DFT results

- Sr2HfRuO6 (space group I4/m): LAK (remark: doubtful: it includes the strain energy of another functional's geometry) ΔH_f -3.0 eV atom⁻¹